DFT results

1. Au4Al3 (space group I4/mmm), +1.8% shear deformation between [110] and [001]: TASK electronic density of states near the Fermi level (within about 0.2 eV) 0.126 states/eV per atom
2. Mg3ZnO4 (space group R-3m), ε = -1.5% along [0001], all other strain components zero: HSE06 calculated energy gap 5.35 eV